formula  symmetry  system  method  theoretical energy band gap [eV]
barium gold oxide BaAuO2  C2/m  (110) surface plane, 8.8 Å film  PBEsol+D3(BJ)  0.00